Q: What does rVV10 give for Ca2Rh3In (space group #166)?
A: The energy of formation is -0.49 eV/atom.

Task: estimate the PET-MAD-S 1.6 (machine-learned potential) result for CuAg2Pd (space group #139).
Answer: energy of formation -0.01 eV/atom

Task: estimate the PET-OMat-S (machine-learned potential) result for MoCuNi2 (space group I4/mmm).
Answer: energy of formation 0.07 eV/atom

Q: What does HSE give for BaSrMgTeO6 (space group #8) (remark: doubtful)?
A: The energy of formation is -2.40 eV/atom.

Task: estimate the r²SCAN result for ordered Al0.5Ga1.5S2Te (space group #8).
Answer: energy of formation -0.80 eV/atom

Q: What does r2SCAN+SOC give for Hf6Al3C2N (space group #12)?
A: The energy of formation is -0.89 eV/atom.

Task: estimate the MS-PBEl result for GaAlSe3 (space group #161).
Answer: energy of formation -0.57 eV/atom

Task: estimate the mBEEF result for lead hafnium oxide (PbHfO3) (space group #148) (remark: doubtful: it relaxed to a cell whose proportions differ from the given one's by over 8%).
Answer: energy of formation -2.77 eV/atom

Q: What does mBEEF give for Hf2WAl3 (space group #166)?
A: The energy of formation is -0.36 eV/atom.

Task: estimate the DFT-LDA result for KNaZn2Sb2 (space group P-3m1).
Answer: energy of formation -0.34 eV/atom

Task: estimate the HSE result for GeSi4C (space group #44).
Answer: energy of formation 0.32 eV/atom

Q: What does r2SCAN+rVV10 give for ZrSnS2Se2 (space group #8) (remark: doubtful: it includes the strain energy of another functional's geometry)?
A: The energy of formation is -1.06 eV/atom.

Q: What does HSE give for ZnHOF (space group R3m) (started as Cm) (remark: doubtful: it includes the strain energy of another functional's geometry)?
A: The energy of formation is -1.75 eV/atom.

Task: estimate the PBEsol+D3 result for Zn2CdTeO6 (space group R3).
Answer: energy of formation -1.34 eV/atom

Task: estimate the r2SCAN+D3(BJ)-ATM result for ZnHfO3 (space group #161).
Answer: energy of formation -2.89 eV/atom

Task: estimate the GGA-PBEsol result for Al3BN2P2 (space group #115).
Answer: energy of formation -0.77 eV/atom